Computed values

DFT (LDA) predicts that Ga7As2Sb5 (R3m) (on the lattice of In7As2Sb5) has a theoretical VBM–CBM gap of 0.0 eV.
AM05 gives In$_{4}$As$_{3}$P (P$\bar{4}$3m, #215) (uniaxially strained by +2.25% along [001], zero transverse strain) a theoretical VBM–CBM gap of 0.0 eV.